DFT results

Cd3Se2Te (Fdd2), (010) surface, 6.6 Å film by r2SCAN => surface energy 0.3 J/m²
Pd2AuZn6 (P-62m, no. 189), (10-10)-oriented surface, 6.4 Å thick film by PBEsol => surface energy 1.3 J/m²